First-principles data

[r2SCAN] Al3Ti (space group I4/mmm, tetragonal), helium trapped by the titanium vacancy, helium with 12 Al in its first coordination shell (remark: not checked against measurements): binding energy of interstitial helium to the vacancy excluding ZPE (positive for attraction) = 2.52 eV, interstitial He–vacancy binding energy including zero-point energy (positive = attractive) = 2.55 eV
[r²SCAN+rVV10 on rescaled r²SCAN geometries] Ta2N (space group P-31m, trigonal), helium trapped by the nitrogen vacancy, lowest-energy N site, He coordinated to 3 Ta (remark: not checked against measurements): binding energy of interstitial helium to the vacancy excluding ZPE (positive for attraction) = 1.16 eV, E_b(He–vacancy) for interstitial He (positive = bound, incl. r²SCAN ZPE) = 1.15 eV